First-principles data

Within r2SCAN+rVV10, Ca2MnS3 (space group Pnma, #62) is found to have a bulk modulus of 57 GPa.
Within r2SCAN, Hg7In (space group Fm-3m, #225) is found to have a bulk modulus of 22 GPa.
Within r2SCAN, K4Nb15O24 (space group C2/m, #12) is found to have a bulk modulus of 171 GPa.
BaGe7N10 (space group Pc, #7) was studied in r2SCAN, where its bulk modulus equals 126 GPa.
CaGa2P2 (space group P63/mmc) was studied in r2SCAN+rVV10, where its bulk modulus equals 74 GPa.
MnNiAs (space group P-62m, #189) was studied in r2SCAN, where its bulk modulus equals 118 GPa.
Within r2SCAN+U, TiNb3O6 (space group R-3, #148) is found to have a bulk modulus of 164 GPa.
La2Ga2Se (space group R-3m, #166) was studied in r2SCAN+D4, where its bulk modulus equals 70 GPa.
Within r2SCAN, MgSO3 (space group R-3, #148) is found to have a bulk modulus of 79 GPa.
Within r2SCAN+rVV10, Zn2Sn2SbAs3 (space group C2) is found to have a bulk modulus of 60 GPa.
TaNb4C4 (space group C2/m, #12) was studied in r2SCAN, where its bulk modulus equals 255 GPa.
Within r2SCAN, NiCrTe4 (space group C2/m, #12) is found to have a bulk modulus of 30 GPa.
Within r2SCAN+D4, ordered GeSe0.5S0.5 (space group Pmc21, #26) is found to have a bulk modulus of 27 GPa.
BiTa3O9 (space group Pnma, #62) was studied in r2SCAN+rVV10, where its bulk modulus equals 168 GPa.
BaGdCl5 (space group C2/c) was studied in r2SCAN, where its bulk modulus equals 42 GPa.
Pb3TiO5 (space group Pmmn, #59) was studied in r2SCAN, where its bulk modulus equals 41 GPa.